HSEsol predicts that BaO₁₁V₆ (P6₃/mmc, no. 194) has a calculated band gap of 1.52 eV.

G₀W₀@r2SCAN gives claudetite I (diarsenic trioxide) (after r2SCAN+rVV10 structural relaxation) a calculated band gap of 6.00 eV. When it is measured, the band gap is 4.0 eV (monoclinic).